Simulation summary

Within harmonic transition-state theory on RPBE//rev-vdW-DF2, the reaction Ru(CH2CHCHCH2)(PhEt)* → Ru(CH2CHCHCH)(PhEt)* + H* on Ru(0001) precovered with 7.5 H per nm² (1.59 nm² cell, PhEt: ethylbenzene) (remark: the barrier may be far too high, as the path may not begin at the reactant's lowest pose; may be too fast, as any rise to the separated fragments isn't counted) is found to have a log10 of the forward rate constant in s⁻¹ (200 °C) of 3.1, a log10 of the forward rate constant in s⁻¹ (300 °C) of 4.7, a log10 of the forward rate constant in s⁻¹ (400 °C) of 5.9 and a log10 of the reaction probability per collision from the gas (300 °C, if the layer doesn't block it) of -11.2.

Within harmonic transition-state theory on r2SCAN+rVV10//rev-vdW-DF2, the reaction MoO(Cp)* → Mo(Cp)* + O* on Mo(111) (remark: the same calculation in rev-vdW-DF2 missed its lab check on barriers) is found to have a log10 of the forward rate constant in s⁻¹ (200 °C) of 5.3, a log10 of the forward rate constant in s⁻¹ (300 °C) of 6.7, a log10 of the forward rate constant in s⁻¹ (400 °C) of 7.8 and a log10 of the backward rate constant in s⁻¹ (300 °C, per site at unit coverages) of 4.0.

the dissociation of adsorbed OOH into adsorbed OH and O on Cu(111) was studied in harmonic transition-state theory on optB88-vdW//rev-vdW-DF2 (remark: the same calculation in rev-vdW-DF2 missed its lab check on barriers), where its log10 of the forward rate constant in s⁻¹ (200 °C) equals 12.9, its log10 of the forward rate constant in s⁻¹ (300 °C) equals 12.9, its log10 of the forward rate constant in s⁻¹ (400 °C) equals 12.9 and its log10 of the backward rate constant in s⁻¹ (300 °C, per site at unit coverages) equals -9.3.

the reaction RhCp(CO)2* → RhCp(CO)* + CO* on Rh(111) precovered with 5.1 H per nm² (1.57 nm² cell) was studied in harmonic transition-state theory on rev-vdW-DF2 (remark: this method missed its lab check on clean surfaces' barriers; may be too fast, as any rise to the separated fragments isn't counted), where its log10 of the forward rate constant in s⁻¹ (200 °C) equals 11.9, its log10 of the forward rate constant in s⁻¹ (300 °C) equals 12.0, its log10 of the forward rate constant in s⁻¹ (400 °C) equals 12.1 and its log10 of the reaction probability per collision from the gas (300 °C, if the layer doesn't block it) equals 0.0.